First-principles data

| compound | method | remark | thermochemical onset at 0 K [eV] |
|---|---|---|---|
| the gas-phase ion-pair formation e⁻ + MoMeCl2 → MoCl2⁻ + CH3⁺ + e⁻ | CCSD(T)//ωB97X-D3(BJ) | not checked against measurements | 9.82 |